| Formula | Space group | Theory | Remark | Energy relative to the composition-weighted average of PtS and PtSe in their P42/m forms [meV per atom] |
|---|---|---|---|---|
| Pt₄Se₃S | No. 2 | B3PW91 | doubtful: it includes the strain energy of another functional's geometry | 4.774 |
| Pt₂SeS | No. 77 | r2SCAN meta-GGA | - | 31.49 |